Calculated properties

* ordered Mg0.75Zn0.25O in R-3m: PBEsol G_VRH 103.7 GPa, E_Hill 257.7 GPa, total energy with respect to the Pm-3m structure 4.60 meV/atom
* CsBa2PCl2 in P-6m2: PET-OMat-S (machine-learned potential) G_VRH 10.81 GPa, E_Hill 28.00 GPa, elastic stiffness constant C11 38.93 GPa, elastic stiffness constant C12 19.15 GPa, elastic stiffness constant C13 11.50 GPa, elastic stiffness constant C33 43.09 GPa